Formula & Functional & Remark & Segregation energy from its most stable site in bulk Ir (negative if bound) [eV] \\
\hline
intergranular diffusion of Cu along the Σ5 (210)[001] symmetrical tilt boundary in fcc Ir & r2SCAN & this method missed its lab check & -0.21 \\